DFT results

MgHgSn2P4 in I-4, No. 82, As(P), site fraction 1/16 by PET-MAD-S 1.6 (machine-learned potential) => substitution energy 0.0 eV
SrRhPF in P4/nmm, In substituting for Rh, 1 in 8 by HSE06 => density of states within about 0.4 eV of the Fermi level 0.236 states/eV per atom
RbLiCrO4 in P63, No. 173, S(O) (5-fold site), site fraction 1/24 by evGW@r²SCAN => calculated widest gap near the Fermi level 6.533 eV, calculated gap between filled and empty levels 6.533 eV
CdAlSbTe in R3m, Zn substituting for Cd, 1 in 7 by r2SCAN => lattice constant a 4.447 Å, lattice constant c 22.10 Å, mean distance from the doped site to its 4 nearest neighbours 2.660 Å, change in volume per atom -1.389 %
K2AlF6(10-10) slab in P-3m1, No. 164, d_slab = 9.7 Å by HSE06 (remark: doubtful: a missing or small moment may come from starting with too little spin, or none) => calculated band gap 0.0 eV
RhPt, (10-11) film, about 9 Å thick ({533} on the underlying cubic axes), with Ni for the outermost Pt by HSE06 => density of states within about 0.2 eV of the Fermi level 0.561 states/eV per atom, spin polarisation near the Fermi level -46.93 %, largest spin moment on one atom 1.539 μB
Rb2CoO3(001) slab in Cmce, No. 64, d_slab = 13.0 Å by PBEsol (remark: not the ground state) => mean distance to the nearest neighbour 2.092 Å, distance between the film's outermost nuclei 10.43 Å, shortest distance between two atoms 1.705 Å
K2HfTaO6 in Fm-3m, No. 225, Sr(K), site fraction 1/8 by HISS => density of states within about 0.4 eV of the Fermi level 0.334 states/eV per atom
MoCo2Pt in I-4m2, No. 119 by r2SCAN => volume 13 Å³ per atom
Ti5VN3 in Cmmm, Fe substituting for V, 1 in 4 by r2SCAN => lattice constant a 6.964 Å, lattice constant b 20.60 Å, lattice constant c 3.006 Å, mean distance from the doped site to its 3 nearest neighbours 2.047 Å, change in volume per atom 0.182 %
Co2Pt4Ni3 in C2/m, No. 12 by MACE-MPA-0 (machine-learned potential) => formation energy -0.1 eV per atom
ScCu9In2 in C2/m, No. 12, neutral Va(Cu) (site 1 of 3), 36-atom simulation cell, with respect to the elemental phases by PBEsol => formation energy 0.5 eV
BaSn2O3 in C2, No. 5, neutral Sn(i), 36-atom host supercell by HSE06 => calculated gap between filled and empty levels 0.781 eV
MgGaNO(100) slab in Pca21, No. 29, d_slab = 14.0 Å by r²SCAN+SOC (remark: doubtful: it includes the strain energy of another functional's geometry) => surface energy 1.7 J/m²
RuFeSi in Cmcm, (100) surface, 3.8 Å film by HSE06 => magnetic moment 1.2 μB per atom
Pt2AgTe3 in P-3m1, No. 164 by r²SCAN+SOC => calculated band gap 0.0 eV